Computed values

pristine (001) facet of C54-type TiSi$_{2}$, surface Ti atom (bonded to 8 Si, and to O of the adsorbate; 0.1 Å above the adsorbate-free surface's top heavy atom; one of 2 alike) beside reacted MoO2Cl2 (split into ClMoO2 (on Si and Ti) and Cl (on Ti)), coverage 0.64 per nm² / r2SCAN on r2SCAN+rVV10 geometries (remark: the thin slab distorts; the surface is metastable, as it has a lower form; other products may be lower) / Q$_{Bader}$ of Ti (ground state) 1.46 e / Ti Bader charge (core-hole state, incl. hole charge) 1.05 e / initial-state Ti 2p3/2 CLS range over like atoms (max − min) 0.08 eV